First-principles data

Formula  Case  Functional  Remark  Minimum energy thermochemically required for the reaction at 0 K [eV]
the gas-phase dissociative electron attachment e⁻ + FCN → CN + F⁻  parent molecule: cyanogen fluoride  PBE0-D3(BJ)//ωB97X-D3(BJ)  not checked against measurements  2.19
gas-phase dissociative electron attachment e⁻ + ZrCp2Me2 → ZrCp2Me + CH3⁻  -  ωB97M-V//ωB97X-D3(BJ)  not checked against measurements  2.58
electron-induced breakup of a free Ti(O)H<sub>2</sub> molecule into structurally rearranged TiH<sub>2</sub>⁺, a neutral oxygen atom and 2 outgoing electrons  -  r2SCAN-D4//ωB97X-D3(BJ)  not checked against measurements  14.10
dissociative ionization of gaseous InH<sub>2</sub>(AsH<sub>3</sub>) by electron impact to give InH<sub>2</sub> + AsH<sub>3</sub>⁺ + 2 e⁻  -  B2GP-PLYP-D3(BJ)//ωB97X-D3(BJ)  not checked against measurements  9.97
the gas-phase dissociative electron attachment e⁻ + C2F3 → C2F2⁻ + F  parent molecule: trifluorovinyl radical  PBE0-D3(BJ)//ωB97X-D3(BJ)  not checked against measurements  2.73
dissociative ionization of gaseous Ru(CO)<sub>2</sub>(PF<sub>3</sub>) by electron impact to give Ru(CO)(PF<sub>3</sub>) + CO⁺ + 2 e⁻  -  B2GP-PLYP-D3(BJ)//ωB97X-D3(BJ)  not checked against measurements; a ground state's spin is unsure  15.81
gas-phase dissociative electron attachment e⁻ + GaH2(OSiMe3) → GaH2⁻ + OSiMe3  -  r2SCAN-D4//ωB97X-D3(BJ)  not checked against measurements  3.45
the gas-phase dissociative electron attachment e⁻ + Si(OH)2(OEt)2 → Si(OH)2(OEt)⁻ + OEt  -  ωB97M-V//ωB97X-D3(BJ)  not checked against measurements; a structure keeps a stray imaginary mode  3.82
gas-phase dissociative ionization e⁻ + GeCl3(dmp) → GeCl3 + dmp⁺ (rearranged) + 2 e⁻  dmp: 3-dimethylaminopropyl  r2SCAN-D4//ωB97X-D3(BJ)  not checked against measurements  8.20
gas-phase dissociative ionization e⁻ + AsMe2Ph → AsMe2 + Ph⁺ + 2 e⁻  -  PBE0-D3(BJ)//ωB97X-D3(BJ)  not checked against measurements  11.38
TaCl<sub>3</sub> + Cl⁻ channel of DEA to gaseous TaCl<sub>4</sub>  -  B2GP-PLYP-D3(BJ)//ωB97X-D3(BJ)  not checked against measurements; a ground state's spin is unsure  0.88
the gas-phase dissociative electron attachment e⁻ + Ir(acac)(chd) → Ir(acac)⁻ + chd  acac: acetylacetonato, chd: 1,3-cyclohexadiene  ωB97M-V//ωB97X-D3(BJ)  not checked against measurements; a ground state's spin is unsure  3.49
gas-phase dissociative ionization e⁻ + GeH2(OMe) → GeH2 + OCH3⁺ (rearranged) + 2 e⁻  -  B2GP-PLYP-D3(BJ)//ωB97X-D3(BJ)  not checked against measurements  9.88
dissociative electron attachment to gas-phase Fe(O<sub>2</sub>CH) giving O<sub>2</sub>CH⁻ and Fe  -  B2GP-PLYP-D3(BJ)//ωB97X-D3(BJ)  not checked against measurements; a ground state's spin is unsure  0.21
gas-phase dissociative electron attachment e⁻ + Si(NH2)(NMe2) → Si(NH2) + NMe2⁻  -  ωB97M-V//ωB97X-D3(BJ)  not checked against measurements  3.31
gas-phase ion-pair formation e⁻ + MePO3H2 → PO(OH)2⁻ + CH3⁺ + e⁻  parent molecule: methylphosphonic acid  ωB97M-V//ωB97X-D3(BJ)  not checked against measurements  11.28